| compound | theory | remark | activation energy from the adsorbed reactant [eV] |
|---|---|---|---|
| the reaction RuI3* → RuI2* + I* on Ru(0001) | optB88-vdW//rev-vdW-DF2 | the same calculation in rev-vdW-DF2 missed its lab check | 0.09 |